Calculated properties

At the r2SCAN meta-GGA level, OsAlCa$_2$O$_6$ (P2$_1$/c) shows a mean Bader charge (Ca) of 1.60 e, a mean Bader charge (Al) of 2.60 e, a mean Bader charge (Os) of 2.32 e and a mean Bader charge (O) of -1.35 e. At the r2SCAN meta-GGA level, Sc3Cu2Ga (P4/mmm) shows a mean Bader charge (Sc) of 1.47 e, a mean Bader charge (Cu) of -1.50 e and a mean Bader charge (Ga) of -1.43 e. According to r2SCAN meta-GGA, RbZn2(BO3)Cl2 (R32) has a mean Bader charge (Rb) of 0.88 e, a mean Bader charge (Zn) of 1.32 e, a mean Bader charge (B) of 2.42 e, a mean Bader charge (O) of -1.49 e and a mean Bader charge (Cl) of -0.73 e. At the r2SCAN+rVV10 level, Rb2Ag2SiS4 (C2/c) shows a mean Bader charge (Rb) of 0.82 e, a mean Bader charge (Ag) of 0.35 e, a mean Bader charge (Si) of 2.66 e and a mean Bader charge (S) of -1.25 e. According to r2SCAN meta-GGA, Cu$_3$Ni (P2/m) has a mean Bader charge (Ni) of -0.07 e and a mean Bader charge (Cu) of 0.02 e. At the r2SCAN+U level, AuCr(SO4)2 (#12) shows a mean Bader charge (Au) of 0.65 e, a mean Bader charge (Cr) of 2.04 e, a mean Bader charge (S) of 4.13 e and a mean Bader charge (O) of -1.37 e. At the r2SCAN meta-GGA level, Ga$_6$Ir$_5$ (Immm) shows a mean Bader charge (Ir) of -0.97 e and a mean Bader charge (Ga) of 0.81 e. At the r2SCAN+rVV10 level, HfPu$_2$Cs$_2$Se$_6$ (C2/m) shows a mean Bader charge (Cs) of 0.80 e, a mean Bader charge (Pu) of 1.73 e, a mean Bader charge (Hf) of 2.13 e and a mean Bader charge (Se) of -1.20 e. According to r2SCAN meta-GGA, VNi5Pt6 (Cmmm) has a mean Bader charge (V) of 1.42 e, a mean Bader charge (Ni) of 0.35 e and a mean Bader charge (Pt) of -0.53 e. According to r2SCAN meta-GGA, AgSbOS (Pbcm) has a mean Bader charge (Ag) of 0.32 e, a mean Bader charge (Sb) of 1.80 e, a mean Bader charge (O) of -1.29 e and a mean Bader charge (S) of -0.83 e. At the r2SCAN meta-GGA level, VHfSi (Pnma) shows a mean Bader charge (Hf) of 1.36 e, a mean Bader charge (V) of 0.50 e and a mean Bader charge (Si) of -1.86 e. According to r2SCAN meta-GGA, NbLiO$_3$ (P2$_1$/c) has a mean Bader charge (Li) of 0.91 e, a mean Bader charge (Nb) of 2.85 e and a mean Bader charge (O) of -1.25 e. According to r2SCAN+rVV10, C13H9IN2O2 (P-1) has a mean Bader charge (C) of 0.08 e, a mean Bader charge (H) of 0.08 e, a mean Bader charge (O) of -0.50 e, a mean Bader charge (N) of -0.46 e and a mean Bader charge (I) of 0.13 e. According to r2SCAN meta-GGA, GaAu$_3$Si (Cmcm) has a mean Bader charge (Au) of -0.62 e, a mean Bader charge (Ga) of 0.71 e and a mean Bader charge (Si) of 1.15 e. At the r2SCAN meta-GGA level, LaY2Ni (Pnma) shows a mean Bader charge (La) of 0.65 e, a mean Bader charge (Y) of 0.81 e and a mean Bader charge (Ni) of -2.27 e. At the r2SCAN meta-GGA level, HoPtF7 (P21/c) shows a mean Bader charge (Ho) of 2.43 e, a mean Bader charge (Pt) of 2.11 e and a mean Bader charge (F) of -0.65 e.